Simulation summary

Within r2SCAN+rVV10, charge-compensated Y-doped tetragonal Hf0.5Zr0.5O2 (P42/nmc) with Y on 6.25% of cation sites and vacancies on 1.56% of O sites (+1% biaxial strain relative to the polar phase's (001) plane, lowest-energy orientation for this phase, one Hf15Zr15Y2O63 SQS cell) (remark: the tetragonal cell is distorted, and is tetragonal only on average) is found to have a mean Bader charge of Y of 2.27 e, a mean Bader charge of Hf of 2.73 e, a mean Bader charge of Zr of 2.69 e and a mean Bader charge of O of -1.36 e.
vacancy-compensated Y-doped ZrO2 in the antipolar Pbca structure, 6.25% Y on cation sites, 1.56% V_O on O sites (-1% biaxial strain relative to the polar phase's (001) plane, lowest-energy orientation for this phase, one Zr30Y2O63 SQS cell) was studied in r2SCAN+rVV10, where its mean Bader charge of Y equals 2.23 e, its mean Bader charge of Zr equals 2.69 e and its mean Bader charge of O equals -1.35 e.